GeTeSe glass (atomic ratio Ge:Te:Se = 40:37:23) by r²SCAN+rVV10 (remark: a learned potential made the glass) => dens. 5.078 g cm⁻³, E-modulus 23.9 GPa, mean coordination 2.81, average bond length 2.581 Å, per-atom formation energy -0.0324 eV atom⁻¹